First-principles data

With r²SCAN-D4/SMD//B3LYP-D4, we obtain for the aqueous cleavage of the Ga-O bond of Ga(OH)2(H2O)-OSi(OH)3 (a cluster model of a silicate of Ga) by F⁻ (3 further explicit waters, etchant at 1 mol/L, a path on which the metal first binds the new group) (remark: this method missed its lab check; includes the metal's uptake of water; the metal may hold too few waters; forms with a further bridge, which can be much lower, were left out) a Gibbs free energy of the reactant complex relative to the separated reactants at 25 °C of -30.6 kJ mol⁻¹, a Gibbs free energy of the intermediate (bond intact, new non-water ligand on the metal) relative to the separated reactants at 25 °C of -40.5 kJ mol⁻¹ and a ΔG_TS2 (Ga-O breaking + 2 H transfers, T = 25 °C, relative to the free reactants) of -2.2 kJ mol⁻¹.
Calculations on the reaction SiHCl3* → SiCl3* + H* on Si-terminated C54-TiSi2(111) precovered with 5.9 I per nm² (1.36 nm² cell) with RPBE//rev-vdW-DF2 (remark: the layer has a lower arrangement that the search missed; the barrier may be too high, as the path starts above the reactants' lowest state; the surface itself rearranges; the layer rearranges into a higher form than its reference, and a lower one may exist; the clean surface's value is doubtful) yield a change in transition-state energy from the clean surface, with both energies relative to the gas of 2.54 eV.
Calculations on gaseous SnH3Cl (name: chlorotrihydridotin) with G0W0@ωB97X-D3(BJ)//ωB97X-D3(BJ) (remark: not checked against measurements) yield a BE of occupied level 2 (levels counted from the highest, degeneracies grouped) of 12.8 eV, a BE of occupied level 3 (levels counted from the highest, degeneracies grouped) of 12.9 eV, a BE of occupied level 4 (levels counted from the highest, degeneracies grouped) of 17.7 eV and a BE of occupied level 5 (levels counted from the highest, degeneracies grouped) of 24.6 eV.
With ωB97X-D3(BJ), we obtain for gaseous Pt(SiHClCH3)(CH3)(cod) (cod: 1,5-cyclooctadiene) a total dipole moment of 5.57 D.